First-principles data

Compound; Space group; System; Method; Remark; Result
PdNi2Cd; P4/mmm; -; DFT-PBEsol; -; "density ρ 10.33 g/cc; mean NN distance 2.662 Å; lattice parameter a 3.814 Å; cell parameter along the c axis 3.713 Å; average distance from the Cd site to its 12 nearest neighbors 2.673 Å"
hexagonal MoRuCo; P6_3/mmc, #194; uniaxial [1-100] strain of +1.5%; DFT (LDA); -; calculated electronic band gap 0.00 eV
orthorhombic LaZn2GeC; Cmcm, #63; ε_biax = +1.6% in the (001) plane; DFT-r2SCAN; -; "electronic DOS in a window of about ±0.2 eV centered on the Fermi energy 0.407 states/eV per atom; strain energy 4.418 meV per atom; mean in-plane normal stress in the tension-positive convention 2.451 GPa"
orthorhombic CaPdSn4; Cmcm, #63; -; PET-OMat-S (machine-learned potential); -; V/N 25.6 Å³ per atom
hexagonal radium oxide (RaO); P6_3/mmc, #194; -; DFT-PBEsol; -; "density ρ 9.170 g/cc; mean NN distance 2.801 Å; lattice parameter a 3.879 Å; cell parameter along the c axis 6.728 Å; shortest interatomic distance involving Ra 2.801 Å"
Rb2SrCdSb2; P-4m2; -; DFT-r2SCAN; -; E_form -0.76 eV per atom
monoclinic AuAg2Sb4; C2/m, #12; -; DFT-PBEsol; -; B0 76 GPa
orthorhombic Hf4CO; Imma, #74; -; AM05; doubtful: it includes the strain energy of another functional's geometry; relative energy E_rel (reference: Cmmm structure) 61.57 meV per atom
monoclinic Hf3PtS4Te4; P2/m, #10; -; revTPSS; doubtful: it includes the strain energy of another functional's geometry; E_form -0.86 eV per atom
tetragonal Y2Zn2Pb; P4/mbm, #127; -; DFT-PBEsol; -; E_form -0.45 eV per atom
YGaGe; P63/mmc; on the lattice of YSiGe; DFT-PBEsol; doubtful; electronic DOS in a window of about ±0.2 eV centered on the Fermi energy 0.282 states/eV per atom
tetragonal Co2Pt3Ni2; I4mm, #107; uniaxial [110] strain of -1.2%; EAM (force field); -; V/N 12.5 Å³ per atom
Ti10B5CSi4; Pm; -0.5% uniaxial strain along [100]; DFT-PBEsol; -; calculated electronic band gap 0.00 eV
monoclinic NbHfPt2Se8; C2/m, #12; at the lattice parameters of NbHfPt2S8; rVV10; -; electronic DOS in a window of about ±0.4 eV centered on the Fermi energy 0.332 states/eV per atom
orthorhombic BaSr5ZrO8; Immm, #71; -; HSE06+BSE; -; real part of the complex refractive index at 589 nm with excitonic effects 1.984
tetragonal CrAlF6; P4/mmm, #123; P4/mmm chemical order, 33% hetero-pairs; LDA+U; doubtful: it includes the strain energy of another functional's geometry; energy relative to the ordered Fm-3m structure 18.05 meV per atom
Mg6S5Se; R3m; -; PET-OMAD-S (machine-learned potential); -; B0 54 GPa
tetragonal Rb3NbO4; I-42m, #121; +4.5% (100) biaxial strain, out-of-plane dimension fixed; DFT-HSE06; -; "calculated direct gap Eg,dir 4.421 eV; strain energy 17.53 meV per atom; mean in-plane normal stress in the tension-positive convention 2.377 GPa"
orthorhombic Cr2Ni2AgAu3; Fmmm, #69; at the lattice parameters of Cr2Pd2AgAu3; DFT-r2SCAN; -; "electronic DOS in a window of about ±0.2 eV centered on the Fermi energy 0.743 states/eV per atom; spin polarization near the Fermi level 35.13 %; arithmetic mean of the Voigt and Reuss shear moduli 33.61 GPa; Hill Young's modulus EH 89.80 GPa; largest atomic spin magnetic moment 3.852 μ_B; Voigt-Reuss-Hill Poisson ratio ν_VRH 0.336"
triclinic C4H8N3O4As; P1, #1; -; RPA@r2SCAN; -; E_form -0.46 eV per atom
Ru2CuAl6; C2/m; +1.2% uniaxial strain along [100]; SevenNet-l3i5 (machine-learned potential); doubtful: it relaxed to a cell whose proportions differ from the given one's by over 8%; V/N 14.1 Å³ per atom
monoclinic CuAgSbO3; Pc, #7; external pressure of 5 GPa; DFT-HSE06; -; calculated electronic band gap 2.51 eV
monoclinic AgAu3In; C2/c, #15; -; DFT-PBEsol; -; minimum optical phonon frequency ω_min at the Γ point (imaginary modes negative) 37.79 1/cm
trigonal W2VSe4Te2; P3m1, #156; -; DFT-HSE06; -; net magnetization 0.11 μ_B/atom